First-principles data

## PtLi2Ge2 in R-3m
r²SCAN results
volume: 14 Å³/atom

## (110)-oriented AlLaN2 surface in Pna2_1
r²SCAN results
surface energy: 1.1 J/m2

## PdPS in Pbcn
r2SCAN+rVV10 results
bulk modulus: 71 GPa

## AlZn2AgSe4 in I-42m
HSE06 results
volume: 24 Å³/atom

## BaC2O5 in Cm
HSE06, of the electrons alone, at long wavelengths results
birefringence: 0.194
refractive index: 1.564

## Ac3GeSe2 in Immm
r²SCAN results
plasma energy in r2SCAN: 3.45 eV
resistivity at 300 K of a square wire 8 nm wide in r2SCAN: 47.6 μΩ cm
phonon-limited resistivity at 77 K by Ziman's formula in r2SCAN: 5.40 μΩ cm
Drude lifetime of the electrons at 300 K: 14.6 fs
rise of the phonon-limited resistivity with temperature at 300 K in r2SCAN: 0.349 % per K
ratio of the highest to the lowest resistivity by direction in r2SCAN: 1.16

## α-Y2Si2O7 in P-1
HSE06 results
computed least direct gap: 6.68 eV

## Pb4AsP3 in R-3
r2SCAN's bands fitted to HSE06's (with spin-orbit coupling) results
band gap of the bands used, in HSE06 with spin-orbit coupling: 1.29 eV

## AgRb3 in P-3
r²SCAN results
volume: 73 Å³/atom

## V2Ba2O5 in P4/mmm
r²SCAN results
bulk modulus: 128 GPa

## TiBe2La2O7 in P-42_1m
HSE06 results
energy of formation: -3.3 eV/atom

## Cu(CO)(HF)(BF4) in P2_1/m, (100) face
r2SCAN+U+rVV10 results
ionization energy: 6.8 eV

## Ta4WGa3C in P6322
r²SCAN results
shear modulus: 132 GPa
Young's modulus: 331 GPa

## Mg2CaN2 in P-3m1
HSE06 results
energy of formation: -0.8 eV/atom

## LuCa2Se2S in P-3m1
r²SCAN results
computed band gap: 0.0 eV

## GaTmF6 in Fm-3m
r²SCAN results
volume: 16 Å³/atom

## cubic double perovskite TaAlSr2O6, temperature: 300, grain: 20
HSE06 results
lattice thermal conductivity in its best direction at 300 K by the Boltzmann equation in HSE06: 8.41 W/(m K)
mean lattice thermal conductivity with one isotope of each element at 300 K by the Boltzmann equation in HSE06: 8.43 W/(m K)
share of the heat-carrying phonons' scattering that is by four-phonon collisions at 300 K by the Boltzmann equation in HSE06: 17.5 %
free path beyond which half of the heat is carried at 300 K by the Boltzmann equation in HSE06: 6.4 nm
lattice thermal conductivity along a at 300 K by the Boltzmann equation in HSE06: 8.41 W/(m K)
lattice thermal conductivity along b at 300 K by the Boltzmann equation in HSE06: 8.41 W/(m K)

## TaAg3Te4 in P-43m
r²SCAN results
density: 6.29 g/cm³
energy above competing phases: -51 meV/atom
cohesive energy: 3.48 eV/atom

## BiCs2Sb in P2_12_12_1
r2SCAN+rVV10 results
shear modulus: 5 GPa
Young's modulus: 14 GPa

## In4SnTe4 in I-4
r2SCAN+rVV10 results
density: 5.60 g/cm³
energy above competing phases: 29 meV/atom
cohesive energy: 3.04 eV/atom

## (011)-oriented Zn2PI surface in Pna2_1
r2SCAN+rVV10 results
surface energy: 0.5 J/m2

## (10-11)-oriented hexagonal WC surface
r²SCAN results
surface energy: 4.0 J/m2
experimental value: WC (P-6m2): mean surface energy 2.8 J/m²

## Ga3Zn3Nb2 in Fmmm
r²SCAN results
bulk modulus: 139 GPa

## 312 MAX phase SnTi3C2, gap: HSE06, wavelength: 280, period: 113, width: 34, height: 169
r2SCAN, with independent particles results
film's refractive index n at 280 nm: 2.52
film's extinction coefficient k at 280 nm: 2.73